First-principles data

Compound, Case, Functional, Density of states N(E) averaged over approximately EF ± 0.2 eV [states/eV per atom]
ε-Ti2N, "(1 0 0) slab, 12.4 Å film", LDA, 0.905
B1 Co1 Re1, "(100) slab, about 8 Å thick", PBEsol, 0.841